Calculated properties

[r2SCAN ΔSCF on r2SCAN+rVV10 geometries] surface of dried amorphous SiO₂, with exposed Si atoms under strain and 1.4 free OH per square nanometre, O atom (bonded to H and C; accepting an H bond from O, donating an H bond to O) of intact adsorbed tBuCOOH, θ = 0.69 nm⁻² (remark: its lab check passed, but had no case like this; one small patch, and a learned potential made the glass; the surface is metastable, as it has a lower form; at best metastable, as a reacted form is lower): core-level O 1s binding energy (from the vacuum level of the adsorbate-free surface, calibrated to one measured line) = 539.96 eV, core-level O 1s binding-energy shift (relative to the substrate's own line) = 1.79 eV, initial-state part of the O 1s shift (relative to the substrate's own line) = 1.95 eV, final-state (screening) part of the O 1s shift (relative to the substrate's own line) = -0.16 eV